Computed values

## beta-hafnium nitride chloride
r²SCAN+rVV10 results
distance to the next valence band: 1.43 eV

## AlGeTe (R3̄m)
r²SCAN+rVV10 results
distance to the next valence band: 0.41 eV

## NaIn(SeO₃)₂ (Pnma)
r2SCAN results
distance to the next valence band: 0.00 eV

## C30H34N8O8 (P-1)
r²SCAN+rVV10 results
distance to the next valence band: 0.01 eV

## zinc-blende gallium phosphide
r2SCAN results
distance to the next valence band: 0.00 eV

## Ba₃Be₂[B₄O₉(OH)](BO₃) (Cm)
r2SCAN results
distance to the next valence band: 0.62 eV

## C₂₀H₃₂Cl₉In₃P₄ (P1)
r²SCAN+rVV10 results
distance to the next valence band: 0.05 eV

## K₂TiPoS₂ (Cmcm)
r²SCAN+rVV10 results
distance to the next valence band: 0.41 eV